Calculated properties

Q: What does RPBE give for Co in fcc Cu: grain-boundary diffusion, Σ9 (221)[1-10] symmetric tilt (remark: the same calculation in r2SCAN missed its lab check)?
A: The energy of substitutional Co relative to the lowest-energy Co configuration there is 0.00 eV, the energy of the Co–vacancy pair on the Cu lattice sites above the Co ground-state configuration there is 0.68 eV and the ΔE of the Co interstitial or interstitialcy vs. the most stable Co configuration there is 0.83 eV.

Q: What does HSE06 on r²SCAN+rVV10 geometries give for the non-polar Pbcn phase of HfO2 with 12.5% of the cations replaced by Lu and 12.5% by Nb (zero pressure, one Hf24Lu4Nb4O64 SQS) (remark: not checked against measurements)?
A: The offset of the highest occupied level from that of the polar Pca2_1 phase, aligned at the anions is -0.35 eV and the lowest unoccupied level relative to that of the polar Pca21 phase, aligned at the anions is 0.27 eV.

Q: What does r2SCAN give for O vacancy with added H near the amorphous HfO2/amorphous SiO2 interface (1.2 Å into the a-HfO2 from interface 1) (remark: one site in one model; a metastable level in HSE06; the glass itself may hold the carrier; includes a wider rearrangement of the stack; its rebonding leaves an atom further out short of a bond; its depth differs with its charge; the same calculation in HSE06 missed its lab check)?
A: The (0/-1) charge transition level above the a-HfO2 VBM is 3.72 eV.

Q: What does ωB97X-D3(BJ) give for gaseous BaMe⁻ (singlet, anion of: methylbarium)?
A: The r(Ba-C) is 2.662 Å.

Task: estimate the r²SCAN+rVV10 result for Ce-substituted HfO2 (monoclinic, P21/c) with a Ce cation fraction of 12.5% (in-plane lattice fixed to the polar phase's (111) plane at 0% biaxial strain, most stable orientation of this phase, one Hf28Ce4O64 special quasirandom structure) (remark: the monoclinic phase is strongly distorted).
Answer: Born effective charge Z* of Ce (average) 5.41 e, Born effective charge Z* of Hf (average) 5.27 e and Born effective charge Z* of O (average) -2.64 e

Q: What does r²SCAN+rVV10 give for single Rh atom on freestanding GaSe monolayer with one Se vacancy in the top Se layer (relaxed adsorption configuration, approached from below)?
A: The atoms-in-molecules (AIM) charge on Rh is -0.07 e, the Rh magnetic moment (Hirshfeld) is 0.69 Bohr magnetons, the total spin moment of the cell is 1 Bohr magnetons, the shortest Rh–Ga distance d_min is 2.23 Å and the shortest Rh–Se distance d_min is 2.40 Å.

Q: What does ωB97M-V/SMD//B3LYP-D4 give for the third transition state in the aqueous cleavage of the Si-O bond of Si(OH)3-OB(OH)2 (a cluster model of borosilicate glass) by water (helped by H3PO4) (3 further explicit waters, etchant at 1 mol/L, associative path; at this point: Si-O breaks and H transfer)?
A: The Si-O WBO (bond to leaving group) is 0.38, the IAO-derived charge of the silicon center is 1.88 e and the charge of the departing O atom in the intrinsic atomic orbital basis is -0.76 e.

Task: estimate the r²SCAN+rVV10 result for the reaction GeH2(g) → GeH2* (addition to dangling bonds; the Ge atom bridges the two sites) at two neighbouring rebonded atoms at a step's foot (bare Si and bare Si) on otherwise H-passivated Si(001)-2×1 surface with rebonded SB steps (periodic surface cell, 4.73 nm²).
Answer: zero-point correction to ΔE_rxn, from the separated reactants to the product 0.14 eV

Q: What does rev-vdW-DF2 give for CH3NHC on the (111) surface of iridium (remark: this method missed its lab check)?
A: The E_f [CH4(g)/NH3(g)/H2(g) reference] is 1.15 eV.

Task: estimate the BEEF-vdW on rev-vdW-DF2 geometries result for an ordered monolayer of the carboxylic acid C5H10O2 (R-COOH → RCOO* + ½ H2, R = butyl) on bare (0001)-oriented cobalt surface (grafting density 5.44 molecules/nm², 2 per simulation cell) (remark: not checked against measurements).
Answer: ΔE_rxn per molecule (vs uncoated surface + gas, negative if favourable) -0.84 eV and φ (uncoated substrate) 5.14 eV

Task: estimate the ωB97M-V without VV10//ωB97X-D3(BJ) result for gaseous Si2Cl6 (name: hexachlorodisilane (HCDS)).
Answer: electric dipole moment 0.00 D

Q: What does r²SCAN+rVV10 give for a free-standing (001) film of 6 cation layers cut from polar orthorhombic (Pca21) HfO2 (polar axis c, 1×2 cell, with 3 × (OH⁻ added on the positive face and H⁺ added on the negative face) per 52 Å² cell) (remark: not checked against measurements)?
A: The eff. coordination no., cation layer 1 from the positive-polarization side is 5.8, the eff. coordination no., cation layer 2 from the positive-polarization side is 6.7, the eff. coordination no., cation layer 3 from the positive-polarization side is 6.7, the eff. coordination no., cation layer 4 from the positive-polarization side is 6.7, the eff. coordination no., cation layer 5 from the positive-polarization side is 6.6 and the eff. coordination no., cation layer 6 from the positive-polarization side is 5.8.

Q: What does r²SCAN + T-matrix and Boltzmann transport give for Na on B's site in BN (F-43m) (charge -2, no free-carrier scattering, 1e20 defects/cm³) (remark: this method missed its lab check on dopants that give free carriers; the defect's scattering is probably a little low)?
A: The lattice thermal conductivity κL at 300 K including only the force-constant perturbation of the defect is 352 W/(m·K).

Q: What does r²SCAN+rVV10 give for a supported Co_4 cluster on bare NiAl(110) (most stable 3D or vertical isomer)?
A: The shortest Co-Co distance in the cluster is 2.30 Å, the shortest adsorbate–Ni(surface) distance is 2.36 Å, the Bader charge transfer from the cluster to the support (positive when the cluster loses electrons) is -0.61 e, the cluster net spin magnetic moment from Hirshfeld analysis is 8.2 Bohr magnetons and the adhesion energy relative to the free cluster frozen in its supported geometry (positive = bound) is 7.65 eV.

Q: What does rev-vdW-DF2 give for S in place of one Si atom 0.5 Å below the Si-terminated tetragonal WSi2(112) surface (S relaxes off the site) (remark: this method missed its lab check on pure metals; metastable, as a structure with a displaced host atom lies lower)?
A: The E_f(S_Si) referenced to H2S(g) − H2(g) and solid Si is -0.75 eV and the segregation energy E_seg with respect to the same type of site at a depth of 4.4 Å (negative if this site is favoured) is -1.62 eV.

Q: What does HSE06 give for interstitial F in a stack of monoclinic HfO2(010) between TiN(001) electrodes (2.0 Å from the electrode's outer plane at interface 1, 9.4×10¹³ per cm²) (remark: one site in one model; the defect moves or rebonds away from this site; includes another atom's leaving its site)?
A: The electron transfer to the electrode from the defect (QTAIM/Bader), number of electrons is -0.46 and the Bader charge on F is -0.82 e.

Q: What does r²SCAN on r²SCAN+rVV10 geometries give for a surface N atom (bonded to 3 Si; 1.7 Å below the surface's top heavy atom; one of 3 alike) of β-Si3N4(0001) with 6.0 Cl and 6.0 NH per nm²?
A: The ground-state q_Bader(N) is -2.31 e and the Bader charge on core-ionised N, counting the hole's positive charge is -1.73 e.

Task: estimate the LAK on r²SCAN geometries result for an In atom (bonded to 5 O at 2.11 to 2.21 Å) (the lower in coupling of 2 such) in amorphous In-Ga-Zn oxide (In:Ga:Zn = 2:3:1) (defect-free, quenched sample 2) (remark: such values missed their lab check, which had only other elements; a learned potential made the glass).
Answer: ¹¹⁵In quadrupolar coupling constant C_Q -121 MHz

Q: What does r2SCAN give for an In atom (neighbours O at 2.01, 2.07, 2.12, 2.18 and 2.44 Å; nearest metal Zn at 3.00 Å; 4.78 Å from the defect) at an O vacancy (charge +1; the missing O was bonded to 2 In and 1 Zn; nearest metals In at 1.9 Å, In at 2.2 Å, Zn at 2.5 Å, Ga at 3.4 Å and Ga at 3.6 Å) in amorphous form of InGaZnO4 (remark: not checked against measurements; a learned potential made the glass; this method's Ga and In couplings were 30 to 70% too small in two measured radicals; the isotropic part lacks core polarization; this form is never the stable one in HSE06)?
A: The A_iso(¹¹⁵In) is 38.3 MHz, the principal value of A(¹¹⁵In) with the smallest magnitude is 37.7 MHz, the middle eigenvalue of the In-115 hyperfine matrix (ordered by magnitude) is 38.1 MHz and the strongest principal hyperfine coupling to the indium-115 nucleus is 39.2 MHz.

Q: What does ωB97X-D3(BJ) give for gaseous TeH⁻ (singlet, anion of: tellurium monohydride)?
A: The r(Te-H) is 1.661 Å.

Q: What does r2SCAN give for an O atom (bonded to 3 Ga at 1.80 to 2.05 Å) in amorphous phase of In-Ga-Zn-O with 1:4:1 cation stoichiometry (quenched, defect-free, sample ID 2) (remark: such values missed their lab check; a learned potential made the glass)?
A: The oxygen-17 quadrupolar coupling C_Q is 4.99 MHz and the quadrupolar asymmetry parameter ηQ is 0.46.

Task: estimate the HSE06 result for an oxygen vacancy close to the interface between amorphous Al2O3 and (-201) β-Ga2O3 (3.1 Å into the β-Ga2O3 from interface 2, at a site bonded to 3 Ga) (remark: one site in one model; a metastable level; this method missed its lab check).
Answer: ε(+2/+1) − E_VBM(β-Ga2O3) 3.60 eV, transition level below conduction band of β-Ga2O3 (+2/+1) 0.59 eV, (+2/+1) charge transition level above the a-Al2O3 VBM 2.90 eV, conduction band minimum of amorphous Al2O3 minus the (+2/+1) charge transition level 2.54 eV, ε(+1/0) − E_VBM(β-Ga2O3) 3.10 eV and transition level below conduction band of β-Ga2O3 (+1/0) 1.09 eV

Q: What does DD-RSH-CAM give for Ti at the Mo position in 3R-MoS2 (R3m, #160) (remark: a further charge may be stable; this method missed its lab check)?
A: The upper limit of the stable charge-state range is 0.00 e and the minimum stable charge state is -2 e.

Task: estimate the ωB97M-V/SMD//B3LYP-D4 result for hydrolytic cleavage of the silicon–germanium bond of the SiGe model compound Si(GeH3)2(OH)-GeH3 by H2O in an aqueous medium (+3 explicit H2O, pure H2O, associative) (remark: this method missed its lab check).
Answer: relative Gibbs energy of the pre-reactive complex (25 °C, separated reactants as zero) 11.9 kJ/mol, Gibbs free energy of the first intermediate (adduct) relative to the separated reactants at 25 °C 83.6 kJ/mol, ΔG of TS2 vs. separated reactants (H transfer, 25 °C) 94.1 kJ/mol, ΔG(separated reactants → adduct Int2) at 25 °C 90.6 kJ/mol, ΔG‡ for Si-Ge cleavage with H transfer via TS3 measured from the separated reactants at 25 °C 93.7 kJ/mol and free-energy change for forming the third intermediate (cleaved bond, new group at the reaction centre) from the separated reactants at 25 °C 69.0 kJ/mol